Crystal, Case, Method, Remark, ΔE_el(separated reactants → reactant complex) [kJ/mol], Electronic energy of the Ti–O bond-forming first transition state with respect to the separated reactants [kJ/mol], "E_el(INT1, bond intact, new non-water group on the metal) − E_el(separated reactants) [kJ/mol]", ΔE_elec of the H-transfer transition state TS2 vs. separated reactants [kJ/mol], "Electronic energy of the second reaction intermediate referenced to the free reactants (before bond cleavage, metal bearing a new non-water ligand) [kJ/mol]", Electronic energy of TS3 (H transfer) relative to the separated reactants [kJ/mol]
"aqueous HO₂⁻ etching of the Ti-N bond in Ti(OH)₃-NHTi(OH)₃, the O-O bond of the etchant unbroken (cluster model of oxidised TiN_x surfaces)", "plus 3 explicit H2O, etchant conc. 1 M, route beginning with attachment of the incoming group to the metal", ωB97M-V/SMD//B3LYP-D4, "this method missed its lab check; includes the metal's uptake of water; the metal may hold too few waters; forms with a further bridge, which can be much lower, were left out", -159.2, -136.2, -148.9, -145.9, -159.9, -153.9
reaction of TiF₃-NHTi(OH)₃ (a model cluster for the oxidized titanium nitride surface) with H₂O₂ in water that breaks the Ti–N bond without O–O cleavage, "plus 3 explicit H2O, etchant conc. 1 M, route beginning with attachment of the incoming group to the metal", ωB97M-V/SMD//B3LYP-D4, "this method missed its lab check; includes the metal's uptake of water; the metal may hold too few waters; forms with a further bridge, which can be much lower, were left out", -166.8, -135.6, -153.2, -147.3, -169.4, -160.7